Compound  Symmetry  Case  Theory  Remark  Conduction-band effective mass [m_e]
AgBC4N3P  R3m, #160  uniaxial strain ε = -1.2% along [11-20]  r²SCAN+D3(BJ)  doubtful  3.35
C16H4F6P2Se2  P-1, #2  -  r²SCAN+D3(BJ)  -  4.00
LaO6SbZr  P312, #149  -  TASK  -  0.80
C8O4S2  Pnnm, #58  -  PBEsol  doubtful  2.91
AlInO6W  P-31c, #163  under biaxial strain of +2.4% in the (11-20) plane, other dimensions fixed  PBEsol  -  0.85
GaAl4AsSb4  Imm2  at 4 GPa  revTPSS  -  0.16
CdO2Sn  Pmm2, #25  -  r²SCAN+D3(BJ)  -  0.27
RbNaZnO2  C2/c  -  PBEsol  -  0.31